First-principles data

Crystal & Case & Theory & Remark & Result \\
\hline
ferroelectric orthorhombic HfO2 & nearest-neighbor Mg(Hf)–La(Hf) pair, charge 0, spin 1/2, about C1 symmetry, nucleus: Hf with 7 O at 2.05 to 2.22 Å, 2.17 Å from the atom with the most spin & HSE06 & the electron may be partly the host's own & spin-up minus spin-down electron count in the atom's Voronoi cell -0.013 electrons; Ns↑ − Ns↓ in the atom's PAW sphere -0.001 electrons; spin-up minus spin-down p occupation in the atom's PAW sphere -0.001 electrons; Nd↑ − Nd↓ in the atom's PAW sphere -0.014 electrons \\
4H-SiC & nearest-neighbor O(i)–Ti(Si) pair, 4H polytype, charge -1, spin 1/2, on the quasi-cubic site of Si, about Cs symmetry, nucleus: Ti with 1 O at 1.95 Å and 4 C at 2.03 to 2.08 Å, part of the defect and with the most spin & DD-PBE0 on HSE06 geometries & this charge is never the stable one; sensitive to the k-mesh & spin-up minus spin-down electron count in the atom's Voronoi cell 0.419 electrons \\